DFT (r2SCAN) gives Al₃PAsSb in C222₁ (pressurized to 4.5 GPa) a volume of 22.7 Å³/atom.

DFT (r2SCAN) gives Li₂SiSSe₂ in Cmc2₁ a volume of 21.8 Å³/atom.

TM predicts that FeSi in Pm3̄m has a volume of 10.2 Å³/atom.

DFT (r2SCAN) predicts that Cd₂ZnS₂Se in Imm2 has a volume of 24.4 Å³/atom.

PET-OMat-S (machine-learned potential) predicts that CuZr₃ in P4/mmm has a volume of 20.3 Å³/atom.

BLYP gives Sr3GeO5 in P-43m a volume of 17.5 Å³/atom.

vdW-DF2 predicts that AlBNP in Pmc2₁ has a volume of 12.4 Å³/atom.

HISS gives AgPd₂Lu in P4/mmm a volume of 17.5 Å³/atom.

DFT-LDA predicts that Bi₃ScS₆ in R3̄ has a volume of 25.3 Å³/atom.

DFT (r2SCAN) gives AlZn₂Rh₄Hf in P4/mmm a volume of 14.1 Å³/atom.

DFT (r2SCAN) predicts that ordered Y₂S₂.₅Te₀.₅ in C2/m has a volume of 27.7 Å³/atom.

DFT (PBEsol) gives BaHCl₂ in P2/m a volume of 23.9 Å³/atom.